Task: estimate the PET-OMAD-S (machine-learned potential) result for CdHgSe2 [I-42d].
Answer: arithmetic mean of the Voigt and Reuss shear moduli 14.50 GPa, Hill Young's modulus EH 39.70 GPa, elastic stiffness constant C11 61.01 GPa, elastic stiffness constant C12 45.31 GPa, elastic stiffness constant C13 45.57 GPa and elastic stiffness constant C33 61.55 GPa

Q: What does PBEsol give for Cs2YScS4 [P-3m1]?
A: The arithmetic mean of the Voigt and Reuss shear moduli is 28.48 GPa, the Hill Young's modulus EH is 71.31 GPa, the elastic stiffness constant C11 is 82.85 GPa, the elastic stiffness constant C12 is 28.91 GPa and the elastic stiffness constant C13 is 27.20 GPa.

Q: What does PBEsol give for In4GaAs4Sb [I-4m2]?
A: The arithmetic mean of the Voigt and Reuss shear moduli is 26.12 GPa, the Hill Young's modulus EH is 67.53 GPa, the elastic stiffness constant C11 is 93.46 GPa, the elastic stiffness constant C12 is 26.96 GPa, the elastic stiffness constant C13 is 42.63 GPa and the elastic stiffness constant C33 is 77.15 GPa.

Q: What does optPBE-vdW give for PdO2 [R-3m]?
A: The arithmetic mean of the Voigt and Reuss shear moduli is 36.08 GPa, the Hill Young's modulus EH is 91.53 GPa, the elastic stiffness constant C11 is 269.1 GPa, the elastic stiffness constant C12 is 75.23 GPa and the elastic stiffness constant C13 is 23.28 GPa.

Q: What does r²SCAN give for L12 TiNi3 [Pm-3m]?
A: The arithmetic mean of the Voigt and Reuss shear moduli is 105.6 GPa, the Hill Young's modulus EH is 271.5 GPa, the elastic stiffness constant C11 is 314.1 GPa, the elastic stiffness constant C12 is 159.5 GPa, the elastic stiffness constant C44 is 130.1 GPa and the isotropic Poisson ratio (VRH) is 0.286.

Q: What does SevenNet-l3i5 (machine-learned potential) give for AuGaSe2 [I-42m]?
A: The arithmetic mean of the Voigt and Reuss shear moduli is 6.62 GPa, the Hill Young's modulus EH is 17.86 GPa, the elastic stiffness constant C11 is 39.66 GPa, the elastic stiffness constant C12 is 28.62 GPa, the elastic stiffness constant C13 is 9.52 GPa and the elastic stiffness constant C33 is 21.60 GPa.

Q: What does SevenNet-l3i5 (machine-learned potential) give for Er2SbO2 [I4/mmm]?
A: The arithmetic mean of the Voigt and Reuss shear moduli is 25.72 GPa, the Hill Young's modulus EH is 69.13 GPa, the elastic stiffness constant C11 is 131.1 GPa, the elastic stiffness constant C12 is 83.84 GPa, the elastic stiffness constant C13 is 38.06 GPa and the elastic stiffness constant C33 is 102.2 GPa.

Task: estimate the SevenNet-l3i5 (machine-learned potential) result for In4PAsSb2 [P-4m2].
Answer: arithmetic mean of the Voigt and Reuss shear moduli 18.10 GPa, Hill Young's modulus EH 47.66 GPa, elastic stiffness constant C11 69.47 GPa, elastic stiffness constant C12 25.05 GPa, elastic stiffness constant C13 34.02 GPa and elastic stiffness constant C33 64.20 GPa

Task: estimate the MACE-MPA-0+D3(BJ) (machine-learned potential) result for GaInSSe [Cm].
Answer: arithmetic mean of the Voigt and Reuss shear moduli 14.51 GPa, Hill Young's modulus EH 37.05 GPa and isotropic Poisson ratio (VRH) 0.276

Q: What does PET-OMat-S (machine-learned potential) give for Si2Ta3Ti [Fmm2]?
A: The arithmetic mean of the Voigt and Reuss shear moduli is 104.6 GPa, the Hill Young's modulus EH is 266.1 GPa, the isotropic Poisson ratio (VRH) is 0.272, the polycrystalline longitudinal elastic wave velocity vl is 5.464 km s⁻¹, the transverse elastic wave velocity in the polycrystal is 3.059 km s⁻¹ and the Debye temperature from elastic constants is 402.2 K.

Task: estimate the PET-OMat-S (machine-learned potential) result for Al3As2Bi5In4 [R3m].
Answer: arithmetic mean of the Voigt and Reuss shear moduli 17.36 GPa, Hill Young's modulus EH 45.00 GPa, elastic stiffness constant C11 61.31 GPa, elastic stiffness constant C12 26.10 GPa, elastic stiffness constant C13 20.88 GPa and elastic stiffness constant C33 73.44 GPa

Task: estimate the PET-MAD-S 1.6 (machine-learned potential) result for GaInN3Sc [P3m1].
Answer: arithmetic mean of the Voigt and Reuss shear moduli 103.0 GPa, Hill Young's modulus EH 266.7 GPa, elastic stiffness constant C11 389.0 GPa, elastic stiffness constant C12 157.5 GPa, elastic stiffness constant C13 106.7 GPa and elastic stiffness constant C33 425.8 GPa

Q: What does PET-OMat-S (machine-learned potential) give for InTi2W [P4/mmm]?
A: The arithmetic mean of the Voigt and Reuss shear moduli is 68.79 GPa, the Hill Young's modulus EH is 175.6 GPa, the elastic stiffness constant C11 is 232.9 GPa, the elastic stiffness constant C12 is 105.3 GPa, the elastic stiffness constant C13 is 88.54 GPa and the elastic stiffness constant C33 is 168.8 GPa.

Q: What does PBEsol give for KVBr6 [F-43m]?
A: The arithmetic mean of the Voigt and Reuss shear moduli is 2.08 GPa, the Hill Young's modulus EH is 5.87 GPa, the elastic stiffness constant C11 is 11.99 GPa, the elastic stiffness constant C12 is 10.20 GPa, the elastic stiffness constant C44 is 3.62 GPa and the highest Γ-point phonon frequency of the simulation cell is 207.8 cm⁻¹.

Task: estimate the PET-OMat-S+D3(BJ) (machine-learned potential) result for I6Mg2Zn [C2/m].
Answer: arithmetic mean of the Voigt and Reuss shear moduli 9.94 GPa, Hill Young's modulus EH 25.23 GPa and isotropic Poisson ratio (VRH) 0.269

Task: estimate the MACE-MPA-0 (machine-learned potential) result for Al2Ga2GeSb2Te [C2].
Answer: arithmetic mean of the Voigt and Reuss shear moduli 23.75 GPa, Hill Young's modulus EH 61.40 GPa, highest Γ-point phonon frequency of the simulation cell 306.8 cm⁻¹, mixing enthalpy with respect to I-42m Ga4GeSb2Te and I-42m Al4GeSb2Te -3.732 meV/atom, isotropic Poisson ratio (VRH) 0.293 and polycrystalline longitudinal elastic wave velocity vl 4.185 km s⁻¹

Task: estimate the PET-OMAD-S (machine-learned potential) result for GePW2 [P4mm].
Answer: arithmetic mean of the Voigt and Reuss shear moduli 139.1 GPa, Hill Young's modulus EH 344.4 GPa, elastic stiffness constant C11 345.3 GPa, elastic stiffness constant C12 179.6 GPa, elastic stiffness constant C13 140.7 GPa and elastic stiffness constant C33 356.0 GPa

Task: estimate the PET-OMAD-S+D3(BJ) (machine-learned potential) result for CuInS4Sn [I-4].
Answer: arithmetic mean of the Voigt and Reuss shear moduli 19.35 GPa, Hill Young's modulus EH 49.62 GPa, elastic stiffness constant C11 48.52 GPa, elastic stiffness constant C12 27.43 GPa, elastic stiffness constant C13 33.52 GPa and elastic stiffness constant C33 61.61 GPa

Task: estimate the SevenNet-0 (machine-learned potential) result for ZnCd2Al3Bi3Se3 [Cm].
Answer: arithmetic mean of the Voigt and Reuss shear moduli 11.67 GPa, Hill Young's modulus EH 31.84 GPa, isotropic Poisson ratio (VRH) 0.364, polycrystalline longitudinal elastic wave velocity vl 3.120 km s⁻¹, transverse elastic wave velocity in the polycrystal 1.443 km s⁻¹ and Debye temperature from elastic constants 154.9 K

Task: estimate the Stillinger-Weber (force field) result for Hg5SSe4 [I-4m2].
Answer: arithmetic mean of the Voigt and Reuss shear moduli 19.72 GPa, Hill Young's modulus EH 52.80 GPa, elastic stiffness constant C11 83.41 GPa, elastic stiffness constant C12 35.63 GPa, elastic stiffness constant C13 44.63 GPa and elastic stiffness constant C33 74.16 GPa

Q: What does SevenNet-l3i5 (machine-learned potential) give for K3TeO3F3 [R3]?
A: The arithmetic mean of the Voigt and Reuss shear moduli is 14.99 GPa, the Hill Young's modulus EH is 38.63 GPa, the elastic stiffness constant C11 is 56.22 GPa, the elastic stiffness constant C12 is 26.13 GPa, the elastic stiffness constant C13 is 20.83 GPa and the elastic stiffness constant C33 is 35.50 GPa.

Task: estimate the MACE-MPA-0 (machine-learned potential) result for Li3S3SeV [R3m].
Answer: arithmetic mean of the Voigt and Reuss shear moduli 7.60 GPa, Hill Young's modulus EH 18.94 GPa, elastic stiffness constant C11 23.37 GPa, elastic stiffness constant C12 6.92 GPa, elastic stiffness constant C13 8.56 GPa and elastic stiffness constant C33 17.77 GPa

Task: estimate the PET-OMAD-S (machine-learned potential) result for B4LuY3 [Cm].
Answer: arithmetic mean of the Voigt and Reuss shear moduli 51.95 GPa, Hill Young's modulus EH 126.2 GPa, highest Γ-point phonon frequency of the simulation cell 914.1 cm⁻¹, mixing enthalpy with respect to Cmcm YB and Cmcm LuB 26.16 meV/atom, isotropic Poisson ratio (VRH) 0.215 and polycrystalline longitudinal elastic wave velocity vl 4.945 km s⁻¹

Q: What does r²SCAN give for O8Si3Ti [Cmmm]?
A: The arithmetic mean of the Voigt and Reuss shear moduli is 186.4 GPa, the Hill Young's modulus EH is 460.0 GPa, the isotropic Poisson ratio (VRH) is 0.234, the polycrystalline longitudinal elastic wave velocity vl is 11.22 km s⁻¹ and the transverse elastic wave velocity in the polycrystal is 6.614 km s⁻¹.